First-principles data

- Ni(cyclo[CCHCHCHCH])* on Al-terminated NiAl(100): optB88-vdW//rev-vdW-DF2 (remark: the same calculation in rev-vdW-DF2 missed its lab check) formation energy, ΔE_form, using solid Ni, CH₄ gas and H₂ gas as references 4.10 eV
- one C atom on free-standing monolayer 1H-MoS₂ with a double S vacancy spanning both faces at minimum separation: HSE06-D3(BJ) on r2SCAN+rVV10 geometries (remark: barely checked against measurements) Eb (most stable site, vs. free atom, positive when bound) 8.38 eV
- HfF₄ (1̄11) surface, ligand transfer F* + Si(CH3)4 → CH3* + SiF(CH3)3, which hands CH3 to a top Hf atom (originally bonded to 6 F), 1.78 nm² cell: HSE06-D3(BJ)//r2SCAN+rVV10 (remark: not checked against measurements) adsorption energy of the unreacted molecule (negative = exothermic) -0.47 eV, reaction energy from the separated reactants to the separated products 0.67 eV, energy of the adsorbed products relative to the separated reactants, before desorption 0.12 eV, energy to desorb the gaseous product 0.56 eV
- ordered In₀.₅Al₀.₅P (space group P4̄m2), vanadium on the In site: DFT-HSE06 shortest V–P separation, defect charge 0 2.41 Å, off-center displacement of V (charge state 0) 0.01 Å, shortest V–P separation, defect charge -1 2.45 Å, off-center displacement of V (charge state -1) 0.06 Å
- uncovered (111) face of aluminum, band of the Si-Al stretch of Al bonded to two Al, C, N and Si (one mode per cell) at the reacting site after the step SiMe3* → SiMe2* + Me* (earlier: SiMe3(NMe2) dissociates at its bond to NMe2), 1.1 nm² cell: rev-vdW-DF2 (remark: not checked against measurements; the product may have lower forms) infrared intensity per cell for polarization perpendicular to the surface 0.1 km/mol
- amorphous InGaZnO₄ slab bearing 6.9 OH per square nanometer of surface, band of the bend of OH bonded to two Zn (one mode per cell) at the reacting site before the step O-H* + TiCl4 → O-TiCl3* + HCl, 1.2 nm² cell: DFT-PBEsol (remark: not checked against measurements; one small patch, and a learned potential made the glass; rough, from few k-points) IIR per cell (in-plane, x + y) 160 km/mol
- hydroxylated monoclinic HfO₂(1̄11) surface (2.3 terminal OH/nm², 2.3 bridging OH/nm²), surface O atom (bonded to 3 Hf, and to Co of the adsorbate; 1.2 Å below the adsorbate-free surface's top heavy atom) beside the adsorbed product of the step Co(CO)3(NO) → Co(CO)2(NO)* + CO, coverage 0.76 per nm²: r2SCAN on r2SCAN+rVV10 geometries (remark: the product may have lower forms; less sure, as electrons probably drifted into a level that the hole pulls down) Bader charge of O with the core hole (hole charge included) -0.82 e
- step 1,3-cyclohexadiene* → cyclo[CH₂CHCHCHCHCH]* + H* on Mo(110) bearing a precoverage of 1.7 C₆H₆ per nm², 1.75 nm² cell, chd: 1,3-cyclohexadiene: r2SCAN+rVV10//rev-vdW-DF2 (remark: the same calculation in rev-vdW-DF2 missed its lab check on clean surfaces' barriers) barrier height from the adsorbed reactant to the transition state 0.32 eV
- HI* → H* + I* on CH₂CHCHCH₂-precovered Ru(0001) (2.0 CH₂CHCHCH₂/nm²), 1.02 nm² cell: r2SCAN+rVV10//rev-vdW-DF2 (remark: the same calculation in rev-vdW-DF2 missed its lab check on clean surfaces' barriers; the clean surface's value is doubtful) transition-state energy relative to that on the clean surface, both referenced to the gas phase 0.21 eV
- SiH₂I₂* → SiHI₂* + H* step on Si-terminated NbSi₂(101̄2) at a N(CH₃)₂ precoverage of 3.9 nm⁻², 1.53 nm² cell: RPBE//rev-vdW-DF2 (remark: the surface itself rearranges; a bond is so stretched that an adsorbate may be little more than its pieces; the layer rearranges into a higher form than its reference, and a lower one may exist; an adsorbed state may be short-lived; only an estimate, as no saddle converged) reverse activation barrier from the separately adsorbed products 1.32 eV
- 0°-aligned CdCl₂-on-ZrSe₂ heterobilayer with AbC-BcA stacking order, sites lettered from the bottom, anions in capitals, strained to a common lattice: rev-vdW-DF2 with spin-orbit coupling (remark: not checked against measurements) VB edge position at Γ relative to E_vac on the upper side -5.611 eV, layer 1 contribution to the VBM (layers counted from the bottom) 100 %, layer 2 contribution to the VBM (layers counted from the bottom) 0.00 %, CB edge position (M point) vs. top vacuum level -5.293 eV, fraction of the CBM state localized on layer 1 from the bottom 100 %, fraction of the CBM state localized on layer 2 from the bottom 0.00 %
- clean anatase TiO₂(101), F atom (in C4F6; bonded to C; F-C 1.30 Å) of reacted hexafluorobutadiene (rearranged), coverage 0.86 per nm²: HSE06 ΔSCF on r2SCAN+rVV10 geometries (remark: not checked against measurements; other products may be lower) shift in F 1s binding energy relative to F–C in gaseous C₄F₆ at 1.35 Å bond length 0.69 eV
- β-Ga₂O₃ (space group C2/m), Li_Ga-S_O pair, charge -2, on the O site with 3 Ga at 1.84 to 1.94 Å and the Ga site with 4 O at 1.84 to 1.87 Å, atom: Li with 3 O at 1.82 to 1.87 Å and 1 S at 2.27 Å, part of the defect: HSE06 ΔSCF on r2SCAN geometries (remark: such values missed their lab check, which had only other elements) Li 1s core-level binding energy shift relative to substitutional Li on the Ga site in charge state -2 -0.87 eV
- N_O defect in a-Ga-Zn-O (Ga/Zn = 1/2), at an O site originally bonded to Ga at 1.89 Å, Ga at 1.95 Å, Zn at 2.09 Å, Zn at 2.15 Å: DD-PBE0 (remark: a learned potential made the glass; not checked against measurements, and a related check on crystals missed; one site in one model; may include the glass's own relaxation) (+/-) level's depth below the conduction band minimum 1.44 eV, (+/-) level relative to the valence band maximum 2.57 eV
- Ga-doped polar orthorhombic ZrO₂ (Pca2₁) with Ga on 12.5% of cation sites and charge-compensating vacancies on 3.12% of O sites, clamped to the polar phase's (001) plane at +2% biaxial strain, in its own lowest orientation, one quasi-random Zr28Ga4O62 cell: DFT (LDA) (remark: not checked against measurements; the best-oriented polar phase is strongly distorted) pseudocubic lattice parameter, shortest axis 4.939 Å, median of the three pseudocubic lattice parameters 5.103 Å, longest cell edge in the pseudocubic setting 5.295 Å
- polar orthorhombic (Pca21) ZrO2 with Y on 6.25% of the cation sites and W on 3.12% of the cation sites, stress-free, one quasi-random Zr29Y2WO64 cell: DFT-PBEsol mean static dielectric constant at fixed strain 27.1, static dielectric tensor component ε11 at fixed strain, with 1 along the long axis a 23.1, strain-clamped static dielectric constant εbb 29.9, static dielectric constant along the polar c axis at fixed strain 28.2